Computed values

crystal; theory; remark; transition-state energy relative to the separately adsorbed reactants [eV]
reaction (MeCp)* + O* → cyclo[C(CH2)CHCHCHCH]* + OH* on Ru(0001); r2SCAN+rVV10//rev-vdW-DF2; the same calculation in rev-vdW-DF2 missed its lab check; 1.34